Re in P63/mmc, interstitial C, most stable site, C next to 6 Re
functional: r2SCAN
C LVM energy (lowest of 3 modes, fixed host): 88 meV
C vibrational energy ħω (middle of three modes, frozen host lattice): 89 meV
highest C vibrational frequency ħω in the rigid-lattice approximation: 89 meV